At the DFT (PBEsol) level, WSiO4 in I41md (Imm2 order) (remark: doubtful: a label or description may not fit the structure that was computed) shows an energy relative to the I41md ordering of 0.000 meV per atom.